compound; space group; system; theory; electron work function [eV]; measured
(10-14)-oriented rhombohedral Fe8Al3 surface; R-3m, rhombohedral; -; r2SCAN meta-GGA; 3.90; -
Nd2Bi; I4/mmm; (112) surface; r²SCAN+rVV10; 3.24; -
Ca2AuZn5; Cmcm; (021) surface; r2SCAN meta-GGA; 3.13; -
(112)-oriented orthorhombic CaIrSn2 surface; Cmcm, orthorhombic; -; r2SCAN meta-GGA; 3.93; -
(107)-oriented tetragonal Cu2Au3 surface; I4/mmm, tetragonal; -; r2SCAN meta-GGA; 4.98; -
(102)-oriented tetragonal Fe11Si5 surface; I4/mmm, tetragonal; -; r2SCAN meta-GGA; 4.70; -
(114)-oriented orthorhombic Ca3Pd4As4 surface; Immm, orthorhombic; -; r2SCAN meta-GGA; 4.04; -
(101)-oriented tetragonal SrNi4Sn2 surface; I4/mcm, tetragonal; without spin polarization; r2SCAN meta-GGA; 3.62; -
(105)-oriented tetragonal La2GeS surface; I41/amd, tetragonal; -; r²SCAN+rVV10; 3.05; -
(31-3)-oriented monoclinic Fe2Co13 surface; C2/m, monoclinic; -; r2SCAN meta-GGA; 4.87; -
Hf6CN2; P-31m; (10-10) surface; r2SCAN meta-GGA; 3.21; -
(130)-oriented orthorhombic TaMoB surface; Cmcm, orthorhombic; -; r2SCAN meta-GGA; 4.06; -
(103)-oriented orthorhombic MgNiIr surface; Imma, orthorhombic; -; r2SCAN meta-GGA; 4.38; -
(130)-oriented orthorhombic La5Al2 surface; Ibam, orthorhombic; -; r2SCAN meta-GGA; 3.01; -
(111)-oriented cubic HfNb2Re surface; Fm-3m, cubic; -; r2SCAN meta-GGA; 3.57; -
(100)-oriented tetragonal Dy2Ir2Sn surface; P4/mbm, tetragonal; -; r2SCAN meta-GGA; 2.90; -
(114)-oriented tetragonal Pd4Au3Ga surface; I4/mmm, tetragonal; -; r2SCAN meta-GGA; 5.06; -
(103)-oriented tetragonal LaPd2Ge2 surface; I4/mmm, tetragonal; -; r2SCAN meta-GGA; 3.86; -
(10-10)-oriented trigonal RuIr2Si2 surface; P-3m1, trigonal; -; r2SCAN meta-GGA; 4.54; -
(210)-oriented orthorhombic WCoSi surface; Pnma, orthorhombic; -; r2SCAN meta-GGA; 4.85; -
(103)-oriented orthorhombic TaV3C surface; Pnma, orthorhombic; -; r2SCAN meta-GGA; 4.22; -
(110)-oriented Heusler ScPd2Al surface; -; -; r2SCAN meta-GGA; 4.01; -
LiRh2Si2; P4/mbm; (111) surface; r2SCAN meta-GGA; 4.33; -
(001)-oriented orthorhombic La6BiS4 surface; Cmcm, orthorhombic; -; r²SCAN+rVV10; 2.91; -
ScZr3; P63/mmc; (0001) surface; r²SCAN+rVV10; 4.19; -
(10-12)-oriented rhombohedral MoB3 surface; R-3m, rhombohedral; -; DFT (PBEsol); 5.10; -
La16TiPd15Sb32; I-42m; (001) surface; r²SCAN+rVV10; 4.46; -
NdTeSe2; Cmcm; (010) surface; r²SCAN+rVV10; 5.07; -
(010)-oriented monoclinic Ta3V7Si6 surface; Cm, monoclinic; -; r2SCAN meta-GGA; 4.03; -
Tm5Te8; C2/m; (31-1) surface; r²SCAN+rVV10; 5.58; -
(103)-oriented tetragonal Ir2TaGa surface; P4/mmm, tetragonal; -; r2SCAN meta-GGA; 4.84; -
(111)-oriented CrB-type NbB surface; -; -; r2SCAN meta-GGA; 4.17; NbB (Cmcm): work function 3.61 eV (298 K)